Calculated properties

## V_O in amorphous In-Ga-Zn-O (In:Ga:Zn = 1:1:2 at. ratio), structure 1, 162 atoms per cell, E<sub>F</sub> = E<sub>C</sub>, μ = ½E(O<sub>2</sub>)
hybrid DFT (HSE06) results
remark: a learned potential made the glass; not checked against measurements; corrected for the glass's own relaxation
formation energy of the most stable site plus percolation barrier for migration, charge +2: 3.67 eV

## interstitial H in amorphous In-Ga-Zn-O with an In:Ga:Zn atomic ratio of 10:1:1, structure 3, 177 atoms per cell, E<sub>F</sub> = E<sub>C</sub>, μ = ½E(H<sub>2</sub>)
DFT (r2SCAN) results
remark: a learned potential made the glass; the activation energy is too high, to judge by measurements
formation energy of the most stable site plus percolation barrier for migration, charge +1: -0.43 eV

## interstitial H in amorphous In-Ga-Zn oxide (In:Ga:Zn = 2:2:1), 168-atom sample no. 1, Fermi level at the conduction band minimum, against ½H2
HSE06 (relaxed in HSE06) results
remark: a learned potential made the glass; the activation energy is too high, to judge by measurements
formation energy of the most stable site plus percolation barrier for migration, charge +1: 0.32 eV

## interstitial H in amorphous In-Ga-Zn oxide (In:Ga:Zn = 2:1:3), 162-atom sample no. 7, Fermi level at the conduction band minimum, against ½H2
DD-PBE0 results
remark: a learned potential made the glass; the activation energy is too high, to judge by measurements
formation energy of the most stable site plus percolation barrier for migration, charge +1: 0.52 eV

## interstitial H in amorphous In-Ga-Zn-O with an In:Ga:Zn atomic ratio of 2:3:1, structure 3, 174 atoms per cell, E<sub>F</sub> = E<sub>C</sub>, μ = ½E(H<sub>2</sub>)
hybrid DFT (HSE06) results
remark: a learned potential made the glass; the activation energy is too high, to judge by measurements
formation energy of the most stable site plus percolation barrier for migration, charge +1: 0.53 eV

## hydrogen interstitial (H_i) in amorphous InGaZnO<sub>4</sub>, structure 2, 168 atoms per cell, E<sub>F</sub> = E<sub>C</sub>, μ = ½E(H<sub>2</sub>)
HSE06 (relaxed in HSE06) results
remark: a learned potential made the glass; the activation energy is too high, to judge by measurements
formation energy of the most stable site plus percolation barrier for migration, charge +1: 0.30 eV

## hydrogen interstitial (H_i) in amorphous In<sub>2</sub>O<sub>3</sub>, structure 6, 180 atoms per cell, E<sub>F</sub> = E<sub>C</sub>, μ = ½E(H<sub>2</sub>)
HSE06 (relaxed in HSE06) results
remark: a learned potential made the glass; the activation energy is too high, to judge by measurements
formation energy of the most stable site plus percolation barrier for migration, charge +1: -0.25 eV

## an O vacancy in amorphous In-Ga-Zn oxide (In:Ga:Zn = 3:1:2), 168-atom sample no. 6, Fermi level at the conduction band minimum, against ½O2
DD-PBE0 results
remark: a learned potential made the glass; not checked against measurements; corrected for the glass's own relaxation; a lower path may be missing
formation energy of the most stable site plus percolation barrier for migration, charge +2: 3.74 eV

## H interstitial in amorphous In-Zn-O (In:Zn = 2:1), structure 1, 168 atoms per cell, E<sub>F</sub> = E<sub>C</sub>, μ = ½E(H<sub>2</sub>)
HSE06 (relaxed in HSE06) results
remark: a learned potential made the glass; the activation energy is too high, to judge by measurements; the highest saddle's energy is only estimated
formation energy of the most stable site plus percolation barrier for migration, charge +1: -0.13 eV

## an O vacancy in amorphous In-Ga-Zn oxide (In:Ga:Zn = 3:2:1), 174-atom sample no. 3, Fermi level at the conduction band minimum, against ½O2
DFT (r2SCAN) results
remark: a learned potential made the glass; not checked against measurements; corrected for the glass's own relaxation
formation energy of the most stable site plus percolation barrier for migration, charge +2: 2.73 eV

## V_O in amorphous In-Ga-Zn-O (In:Ga:Zn = 1:3:6 at. ratio), structure 6, 154 atoms per cell, E<sub>F</sub> = E<sub>C</sub>, μ = ½E(O<sub>2</sub>)
HISS results
remark: a learned potential made the glass; not checked against measurements; corrected for the glass's own relaxation
formation energy of the most stable site plus percolation barrier for migration, charge +2: 4.74 eV

## V_O in amorphous In-Ga-Zn-O (In:Ga:Zn = 2:1:1 at. ratio), structure 6, 171 atoms per cell, E<sub>F</sub> = E<sub>C</sub>, μ = ½E(O<sub>2</sub>)
DD-PBE0 results
remark: a learned potential made the glass; not checked against measurements
formation energy of the most stable site plus percolation barrier for migration, charge +2: 3.71 eV

## interstitial H in amorphous In-Ga-Zn-O with an In:Ga:Zn atomic ratio of 1:2:1, structure 6, 171 atoms per cell, E<sub>F</sub> = E<sub>C</sub>, μ = ½E(H<sub>2</sub>)
DD-PBE0 results
remark: a learned potential made the glass; the activation energy is too high, to judge by measurements
formation energy of the most stable site plus percolation barrier for migration, charge +1: 0.96 eV

## oxygen vacancy in amorphous Ga–Zn–O (Ga:Zn = 1:1), structure 6, 162 atoms per cell, E<sub>F</sub> = E<sub>C</sub>, μ = ½E(O<sub>2</sub>)
DD-PBE0 results
remark: a learned potential made the glass; not checked against measurements
formation energy of the most stable site plus percolation barrier for migration, charge +2: 6.26 eV

## an O vacancy in amorphous Ga-Zn oxide (Ga:Zn = 5:1), 174-atom sample no. 4, Fermi level at the conduction band minimum, against ½O2
DD-PBE0 results
remark: a learned potential made the glass; not checked against measurements
formation energy of the most stable site plus percolation barrier for migration, charge +2: 6.49 eV

## V_O in amorphous In-Ga-Zn-O (In:Ga:Zn = 5:1:6 at. ratio), structure 5, 162 atoms per cell, E<sub>F</sub> = E<sub>C</sub>, μ = ½E(O<sub>2</sub>)
hybrid DFT (HSE06) results
remark: a learned potential made the glass; not checked against measurements
formation energy of the most stable site plus percolation barrier for migration, charge +2: 3.14 eV

## interstitial H in amorphous In-Ga-Zn-O with an In:Ga:Zn atomic ratio of 1:1:4, structure 2, 156 atoms per cell, E<sub>F</sub> = E<sub>C</sub>, μ = ½E(H<sub>2</sub>)
DD-PBE0 results
remark: a learned potential made the glass; the activation energy is too high, to judge by measurements
formation energy of the most stable site plus percolation barrier for migration, charge +1: 0.50 eV

## interstitial H in amorphous In-Ga-Zn-O with an In:Ga:Zn atomic ratio of 3:1:1, structure 7, 168 atoms per cell, E<sub>F</sub> = E<sub>C</sub>, μ = ½E(H<sub>2</sub>)
DFT (r2SCAN) results
remark: a learned potential made the glass; the activation energy is too high, to judge by measurements
formation energy of the most stable site plus percolation barrier for migration, charge +1: -0.28 eV

## an O vacancy in amorphous Ga-Zn oxide (Ga:Zn = 1:2), mean over samples, Fermi level at the conduction band minimum, against ½O2
HSE06 (relaxed in HSE06) results
remark: a learned potential made the glass; not checked against measurements
formation energy of the most stable site plus percolation barrier for migration, charge +2: 4.69 eV

## H interstitial in amorphous In-Ga-O (In:Ga = 2:1), structure 6, 180 atoms per cell, E<sub>F</sub> = E<sub>C</sub>, μ = ½E(H<sub>2</sub>)
hybrid DFT (HSE06) results
remark: a learned potential made the glass; the activation energy is too high, to judge by measurements
formation energy of the most stable site plus percolation barrier for migration, charge +1: 0.22 eV

## interstitial H in amorphous In-Ga-Zn-O with an In:Ga:Zn atomic ratio of 2:1:2, structure 3, 161 atoms per cell, E<sub>F</sub> = E<sub>C</sub>, μ = ½E(H<sub>2</sub>)
DD-PBE0 results
remark: a learned potential made the glass; the activation energy is too high, to judge by measurements
formation energy of the most stable site plus percolation barrier for migration, charge +1: 0.39 eV

## V_O in amorphous In-Ga-Zn-O (In:Ga:Zn = 1:3:2 at. ratio), structure 8, 168 atoms per cell, E<sub>F</sub> = E<sub>C</sub>, μ = ½E(O<sub>2</sub>)
HISS results
remark: a learned potential made the glass; not checked against measurements
formation energy of the most stable site plus percolation barrier for migration, charge +2: 5.45 eV

## V_O in amorphous In-Ga-Zn-O (In:Ga:Zn = 5:1:3 at. ratio), structure 3, 168 atoms per cell, E<sub>F</sub> = E<sub>C</sub>, μ = ½E(O<sub>2</sub>)
DFT (r2SCAN) results
remark: a learned potential made the glass; not checked against measurements
formation energy of the most stable site plus percolation barrier for migration, charge +2: 2.90 eV

## an O vacancy in amorphous Ga-Zn oxide (Ga:Zn = 1:5), 150-atom sample no. 7, Fermi level at the conduction band minimum, against ½O2
hybrid DFT (HSE06) results
remark: a learned potential made the glass; not checked against measurements; corrected for the glass's own relaxation
formation energy of the most stable site plus percolation barrier for migration, charge +2: 3.89 eV

## interstitial H in amorphous In-Ga-Zn-O with an In:Ga:Zn atomic ratio of 4:1:1, structure 6, 174 atoms per cell, E<sub>F</sub> = E<sub>C</sub>, μ = ½E(H<sub>2</sub>)
DD-PBE0 results
remark: a learned potential made the glass; the activation energy is too high, to judge by measurements
formation energy of the most stable site plus percolation barrier for migration, charge +1: 0.22 eV

## H interstitial in amorphous In-Ga-O (In:Ga = 1:2), structure 4, 180 atoms per cell, E<sub>F</sub> = E<sub>C</sub>, μ = ½E(H<sub>2</sub>)
hybrid DFT (HSE06) results
remark: a learned potential made the glass; the activation energy is too high, to judge by measurements
formation energy of the most stable site plus percolation barrier for migration, charge +1: 0.52 eV

## oxygen vacancy in amorphous In–Zn–O (In:Zn = 1:3), structure 7, 153 atoms per cell, E<sub>F</sub> = E<sub>C</sub>, μ = ½E(O<sub>2</sub>)
hybrid DFT (HSE06) results
remark: a learned potential made the glass; not checked against measurements; corrected for the glass's own relaxation
formation energy of the most stable site plus percolation barrier for migration, charge +2: 2.40 eV

## interstitial H in amorphous In-Ga-Zn-O with an In:Ga:Zn atomic ratio of 4:2:3, structure 1, 168 atoms per cell, E<sub>F</sub> = E<sub>C</sub>, μ = ½E(H<sub>2</sub>)
HISS results
remark: a learned potential made the glass; the activation energy is too high, to judge by measurements; the highest saddle's energy is only estimated
formation energy of the most stable site plus percolation barrier for migration, charge +1: 0.74 eV

## H interstitial in amorphous In-Zn-O (In:Zn = 1:2), structure 6, 156 atoms per cell, E<sub>F</sub> = E<sub>C</sub>, μ = ½E(H<sub>2</sub>)
HSE06 (relaxed in HSE06) results
remark: a learned potential made the glass; the activation energy is too high, to judge by measurements
formation energy of the most stable site plus percolation barrier for migration, charge +1: 0.21 eV

## H interstitial in amorphous In-Ga-O (In:Ga = 3:1), structure 8, 180 atoms per cell, E<sub>F</sub> = E<sub>C</sub>, μ = ½E(H<sub>2</sub>)
hybrid DFT (HSE06) results
remark: a learned potential made the glass; the activation energy is too high, to judge by measurements
formation energy of the most stable site plus percolation barrier for migration, charge +1: -0.10 eV

## H interstitial in amorphous In-Ga-O (In:Ga = 1:5), structure 3, 180 atoms per cell, E<sub>F</sub> = E<sub>C</sub>, μ = ½E(H<sub>2</sub>)
HISS results
remark: a learned potential made the glass; the activation energy is too high, to judge by measurements; the highest saddle's energy is only estimated
formation energy of the most stable site plus percolation barrier for migration, charge +1: 1.11 eV

## H interstitial in amorphous In-Zn-O (In:Zn = 5:1), averaged over samples, E<sub>F</sub> at the CBM, relative to ½H<sub>2</sub>
DD-PBE0 results
remark: a learned potential made the glass; the activation energy is too high, to judge by measurements
formation energy of the most stable site plus percolation barrier for migration, charge +1: -0.06 eV